Within HSE06, interstitial H in amorphous Si4O5N2 (remark: this method failed its lab check in oxides; a learned potential made the glass; HSE06 spreads holes too much in silica; the carrier often lies away from the defect) is found to have a std. dev. of the +1/0 charge transition level (above VBM, over sites) of 0.59 eV and a std. dev. of the 0/-1 charge transition level (above VBM, over sites) of 1.15 eV.
amorphous Ge21In15Te64 was studied in r2SCAN+rVV10 (remark: a learned potential made the glass; this method failed its lab check; its conductivities tend to be low), where its κ$_{AF}$(100 K) equals 0.130 W m-1 K-1, its κ$_{AF}$(150 K) equals 0.134 W m-1 K-1, its κ$_{AF}$(200 K) equals 0.136 W m-1 K-1, its κ$_{AF}$(250 K) equals 0.137 W m-1 K-1, its κ$_{AF}$(400 K) equals 0.138 W m-1 K-1 and its κ$_{AF}$(500 K) equals 0.139 W m-1 K-1.
Within a learned potential, glassy Al$_{2}$O$_{3}$–SiO$_{2}$–TiO$_{2}$ (53.8 mol% Al$_{2}$O$_{3}$, 36.9 mol% SiO$_{2}$, 9.2 mol% TiO$_{2}$) is found to have a density ρ of 2.767 g/cm3, a total atom concentration of 80.434 atoms/nm³ and a mean cation coordination number of 4.370.
Within r2SCAN+rVV10, glassy ZrO$_{2}$–BaO (79 mol% ZrO$_{2}$, 21 mol% BaO) (remark: a learned potential made the glass) is found to have a Cahill-Watson-Pohl minimum thermal conductivity at T = 300 K of 0.91 W m-1 K-1, a glass-limit thermal conductivity from Cahill's formula for T ≫ Θ$_{D}$ of 1.0 W m-1 K-1, a longitudinal acoustic (LA) sound velocity v$_{LA}$ of 5.28 km/s and a shear wave speed of 2.78 km/s.